DFT results

According to HSE06, a (110)-oriented VGeO4 surface in I4_1md (4.4 Å thick film) has a surface formation energy of 0.98 J/m2. According to MACE-MPA-0 (machine-learned potential), a (010)-oriented LaAuS2 surface in C2/m (4.6 Å thick film) has a surface formation energy of 0.41 J/m2. According to HSE06, the (100) surface of Ca2CrN3 in P-1 (14.1 Å film) has a surface formation energy of 1.08 J/m2. At the r²SCAN level, a (0001)-oriented Mg4In3 surface in P6_3/m (7.9 Å thick film) shows a surface formation energy of 0.42 J/m2. At the SCAN+rVV10 level, the (10-10) surface of kotulskite (PdTe) in P63/mmc (10.8 Å film) shows a surface formation energy of 0.67 J/m2. At the HSE06 level, the (110) surface of Ir3Ni in Pmmm (6.5 Å film) (remark: doubtful: it includes the strain energy of another functional's geometry) shows a surface formation energy of 2.53 J/m2. According to optB88-vdW, a (001)-oriented NiHfAs2 surface in Pnma (13.0 Å thick film) (remark: doubtful: it includes the strain energy of another functional's geometry) has a surface formation energy of 1.47 J/m2. According to r²SCAN, a (110)-oriented MgZrRhIn surface in F-43m (9.3 Å thick film) has a surface formation energy of 1.48 J/m2. According to TM, a (10-11)-oriented Rh2NiAl4 surface in R-3m (14.1 Å thick film) (remark: doubtful: it includes the strain energy of another functional's geometry) has a surface formation energy of 2.34 J/m2. At the r²SCAN level, a (100)-oriented CeZn2Al2 surface in I4/mmm (4.2 Å thick film) (remark: doubtful) shows a surface formation energy of 1.28 J/m2. At the GGA-PBEsol level, a (10-11)-oriented Co4Cu surface in R-3m (4.2 Å thick film) shows a surface formation energy of 2.76 J/m2. At the PET-MAD-S 1.6 (machine-learned potential) level, a (10-10)-oriented Sc2Hf3N4 surface in P-3m1 (11.0 Å thick film) shows a surface formation energy of 2.84 J/m2. At the r²SCAN level, a (11-20)-oriented Cd3Zn2S2Se3 surface in R3m (8.2 Å thick film) shows a surface formation energy of 0.34 J/m2. According to HSE06, a (110)-oriented SrY3In2 surface in Pmc2_1 (4.7 Å thick film) (remark: doubtful: it includes the strain energy of another functional's geometry) has a surface formation energy of 1.08 J/m2. According to BEEF-vdW, the (0001) surface of Mg3Ag2Ga4Al2 in P-3m1 (12.2 Å film) (remark: doubtful: it includes the strain energy of another functional's geometry) has a surface formation energy of 0.68 J/m2. At the GGA-PBEsol level, the (110) surface of TaV2Ru in F-43m (8.6 Å film) shows a surface formation energy of 2.97 J/m2. At the GGA-PBEsol level, a (001)-oriented baryte-type cesium permanganate surface (11.9 Å thick film) shows a surface formation energy of 0.09 J/m2. According to r²SCAN, the (110) surface of LaYGa2 in P4/mmm (20.5 Å film) has a surface formation energy of 1.00 J/m2. At the HSE06 level, a (100)-oriented CsRbPdSe2 surface in Imm2 (7.6 Å thick film) (remark: doubtful: it includes the strain energy of another functional's geometry) shows a surface formation energy of 0.52 J/m2. At the WC level, a (110)-oriented cadmium cyanamide surface in I-42d (13.8 Å thick film) shows a surface formation energy of 0.28 J/m2. At the HSEsol level, a (001)-oriented CaAuAl2 surface in Cmcm (10.5 Å thick film) (remark: doubtful: it includes the strain energy of another functional's geometry) shows a surface formation energy of 1.49 J/m2. At the rev-vdW-DF2 level, a (100)-oriented LaNiCuSi2 surface in I-4m2 (8.2 Å thick film) (remark: doubtful: it includes the strain energy of another functional's geometry) shows a surface formation energy of 1.68 J/m2. At the HSE06 level, the (010) surface of Rb2CuVS4 in Fddd (6.6 Å film) shows a surface formation energy of 0.21 J/m2. At the GGA-PBEsol level, a (100)-oriented NbFeNi2 surface in I4/mmm (7.2 Å thick film) shows a surface formation energy of 2.73 J/m2. At the HSE06 level, a (110)-oriented Fe2Pt3Ni surface in P4/mmm (7.6 Å thick film) (remark: doubtful: it includes the strain energy of another functional's geometry) shows a surface formation energy of 1.95 J/m2. According to AM05, a (10-10)-oriented PdAu3 surface in P6_3/mmc (9.8 Å thick film) (remark: doubtful: it includes the strain energy of another functional's geometry) has a surface formation energy of 1.33 J/m2. According to r²SCAN, a (11-20)-oriented Ba4SSe3 surface in R-3m (11.5 Å thick film) has a surface formation energy of 0.70 J/m2. According to HSE06, a (11-20)-oriented PdSnSe2 surface in R-3m (7.9 Å thick film) (remark: doubtful: it includes the strain energy of another functional's geometry) has a surface formation energy of 0.35 J/m2. At the PET-OMat-S (machine-learned potential) level, a (010)-oriented Co5PdNi6 surface in Cmmm (5.2 Å thick film) shows a surface formation energy of 2.59 J/m2. At the SOGGA level, the (100) surface of In4SbTe3 in I4/mmm (6.1 Å film) (remark: doubtful: it includes the strain energy of another functional's geometry) shows a surface formation energy of 0.25 J/m2. According to r²SCAN, a (110)-oriented Pb6S5Te surface in P2/m (3.7 Å thick film) has a surface formation energy of 0.46 J/m2. According to GGA-PBEsol, a (11-20)-oriented Ir3Co surface in R-3m (6.7 Å thick film) has a surface formation energy of 3.21 J/m2.